Computed values

formula, case, functional, remark, binding energy (positive if bound) relative to interstitial F 5.4 Å into the amorphous InGa3Zn2O8 (Fermi level at the VBM of amorphous InGa3Zn2O8) [eV], binding energy (positive if bound) relative to interstitial F 5.4 Å into the amorphous InGa3Zn2O8 (Fermi level at mid-gap of amorphous InGa3Zn2O8) [eV]
V_O–F complex near the a-HfO2/a-InGa3Zn2O8 interface, "d_int = 6.3 Å (in a-InGa3Zn2O8, from interface #1)", DFT-HSE06, one site in one model; a nearby site is lower; a lower state of another sort isn't counted; a lower structure may be missing; includes a wider rearrangement of the stack; not checked against measurements, 3.29, 3.29